Simulation summary

Task: estimate the DD-r2SCAN result for the C–vacancy pair (C_Si–V_Si) in diamond cubic silicon [Fd-3m, No. 227] (lowest formation energy configuration for each q).
Answer: min eig(Pij), elastic dipole tensor, q = +1, EF − E_VBM = 0 (positive for expansion) -21.6 eV, middle of the three eigenvalues of the elastic dipole P, charge state q = +1, Fermi level pinned at the VBM, P > 0 for expansion -21.6 eV and most positive principal value of the elastic dipole tensor for charge state +1, Fermi level pinned at the VBM (positive for an expansive defect) -0.3 eV

Task: estimate the HSE06 result for C replacing O (C_O) in monoclinic hafnia [P2₁/c, No. 14] (lowest formation energy configuration for each q) (remark: the supercell may bias an open shell's anisotropy; not checked against measurements).
Answer: min eig(Pij), elastic dipole tensor, q = +1, EF − E_VBM = 0 (positive for expansion) -0.3 eV, middle of the three eigenvalues of the elastic dipole P, charge state q = +1, Fermi level pinned at the VBM, P > 0 for expansion 2.6 eV and most positive principal value of the elastic dipole tensor for charge state +1, Fermi level pinned at the VBM (positive for an expansive defect) 10.0 eV